Calculated properties

formula & symmetry & case & functional & remark & result \\
\hline
Cd3BiCl3 & Pm & - & PBEsol+D3(BJ) & doubtful: the cells may differ in a second way, such as a distortion that only some of them made, so their differences needn't come from the stated change & hole conductivity effective mass (directional harmonic mean) 0.211 m_e \\
CdSiN2 & I-42d, no. 122 & -1.2% biaxial strain in the (001) plane & GLLB-SC & - & hole conductivity effective mass (directional harmonic mean) 1.106 m_e \\
rock-salt barium oxide & - & +4.5% shear strain between [001] and [110] & AM05 & doubtful & hole conductivity effective mass (directional harmonic mean) 0.996 m_e \\
Cs2Au2HfSe4 & C222 & - & SCAN & - & hole conductivity effective mass (directional harmonic mean) 0.631 m_e \\
C3Cl3N3 & C2/c & at 8 GPa & r2SCAN+D3(BJ) & - & hole conductivity effective mass (directional harmonic mean) 1.224 m_e \\
silicon pyrophosphate & P63/m, no. 176 & +1% biaxial strain in the (0001) plane & revTPSS & - & hole conductivity effective mass (directional harmonic mean) 1.841 m_e; strain energy 0.577 meV atom⁻¹; average of the two in-plane principal stresses (tension taken as positive) 1.395 GPa \\
Hf2GeSiO8 & I-4, no. 82 & +0.5% biaxial strain in the (001) plane & DFT-r2SCAN & doubtful & hole conductivity effective mass (directional harmonic mean) 1.514 m_e \\
MnGeO2 & Cmc21 & +2% biaxial strain in the (010) plane & rev-vdW-DF2 & doubtful & hole conductivity effective mass (directional harmonic mean) 1.810 m_e \\
WTiRb2N4 & I-4, no. 82 & +2% biaxial strain in the (001) plane & LAK & - & hole conductivity effective mass (directional harmonic mean) 0.730 m_e \\
Ca3BaO12 & C2, no. 5 & - & DFT-PBEsol & - & hole conductivity effective mass (directional harmonic mean) 2.471 m_e; median of the optical transition energies 9.657 eV \\
BaLiBi & P63/mmc & - & DFT (LDA) & - & hole conductivity effective mass (directional harmonic mean) 0.135 m_e \\
SnZrLi8O8 & Amm2, no. 38 & - & DFT-PBEsol & doubtful & hole conductivity effective mass (directional harmonic mean) 5.654 m_e \\
Na2BaGeSSe3 & Cm, no. 8 & -1% biaxial strain in the (001) plane & DFT-PBEsol & - & hole conductivity effective mass (directional harmonic mean) 0.923 m_e; strain energy 1.104 meV atom⁻¹; average of the two in-plane principal stresses (tension taken as positive) -0.530 GPa \\
CuGe2O5 & P-1, no. 2 & - & DFT-r2SCAN & doubtful & hole conductivity effective mass (directional harmonic mean) 2.260 m_e \\
β-aluminum titanate & Cmcm, no. 63 & -1.2% biaxial strain in the (001) plane & DFT-PBEsol & - & hole conductivity effective mass (directional harmonic mean) 1.085 m_e; strain energy 3.851 meV atom⁻¹; average of the two in-plane principal stresses (tension taken as positive) -4.817 GPa \\
Yb2CN2Cl2 & C2/m, no. 12 & - & DFT-PBEsol & 4f levels left out & hole conductivity effective mass (directional harmonic mean) 1.342 m_e; Hill shear modulus 28.27 GPa; VRH-averaged elastic modulus E 73.97 GPa; Poisson's ratio from the Hill-averaged bulk and shear moduli 0.308; v_L (polycrystal) 3.975 km/s \\
Sr6AsP2At3 & C2/m, no. 12 & - & DFT-PBEsol & doubtful & hole conductivity effective mass (directional harmonic mean) 0.586 m_e \\
TaCdNO2 & P4mm, no. 99 & - & DFT-r2SCAN & - & hole conductivity effective mass (directional harmonic mean) 1.205 m_e \\
Mg3BeS4 & I-42m, no. 121 & on the lattice of BeCd3S4 & GLLB-SC & - & hole conductivity effective mass (directional harmonic mean) 0.771 m_e \\
IrAsTe & Pca21, no. 29 & -1.5% uniaxial strain along [010] & DFT-PBEsol & - & hole conductivity effective mass (directional harmonic mean) 0.330 m_e; median of the optical transition energies 3.387 eV; strain energy 4.127 meV atom⁻¹; uniaxial stress σ (positive in tension) -4.500 GPa \\
MgIn2SiN4 & I-42m & +0.8% biaxial strain in the (001) plane & DFT-PBEsol & - & hole conductivity effective mass (directional harmonic mean) 0.927 m_e; strain energy 0.750 meV atom⁻¹; average of the two in-plane principal stresses (tension taken as positive) 1.216 GPa \\
MgHgSeTe & P-4m2, no. 115 & - & DFT-r2SCAN & - & hole conductivity effective mass (directional harmonic mean) 0.240 m_e \\
Bi2Si3O9 & P63/m, no. 176 & +0.75% biaxial strain in the (10-10) plane & DFT-r2SCAN & - & hole conductivity effective mass (directional harmonic mean) 2.107 m_e; strain energy 0.380 meV atom⁻¹; average of the two in-plane principal stresses (tension taken as positive) 0.946 GPa \\
SnZr2S6 & P-3m1, no. 164 & -3.6% biaxial strain in the (0001) plane, other dimensions held & AK13 & - & hole conductivity effective mass (directional harmonic mean) 0.493 m_e \\
Al2Ga4P3As3 & Pm, no. 6 & +2.4% uniaxial strain along [100] & rev-vdW-DF2 & - & hole conductivity effective mass (directional harmonic mean) 0.160 m_e \\
GaScN2 & Cm, no. 8 & - & DFT-r2SCAN & - & hole conductivity effective mass (directional harmonic mean) 0.380 m_e \\
Ga2CS & I-42d, no. 122 & on the lattice of Al2CS & DFT-PBEsol & - & hole conductivity effective mass (directional harmonic mean) 0.334 m_e; Hill shear modulus 68.43 GPa; VRH-averaged elastic modulus E 174.2 GPa; C11 189.4 GPa; C12 93.25 GPa \\
GeH2F2 & C2/m, no. 12 & - & DFT (LDA) & doubtful: it relaxed to a cell whose proportions differ from the given one's by over 8% & hole conductivity effective mass (directional harmonic mean) 2.267 m_e \\
GST124 & - & 2D slab, +2% uniaxial strain along a shortest lattice vector & DFT-PBEsol & doubtful: the gap is so narrow that the bands may be inverted & hole conductivity effective mass (directional harmonic mean) 0.220 m_e \\
C16H12N8S2 & P-1, no. 2 & - & HSE06+D3 & doubtful & hole conductivity effective mass (directional harmonic mean) 4.107 m_e \\
C4H5F3O3 & P-1 & at 6 GPa & rVV10 & doubtful & hole conductivity effective mass (directional harmonic mean) 2.421 m_e \\
β-cristobalite silica & I-42d, no. 122 & +2.4% biaxial strain in the (100) plane, other dimensions held & optB88-vdW & - & hole conductivity effective mass (directional harmonic mean) 2.270 m_e \\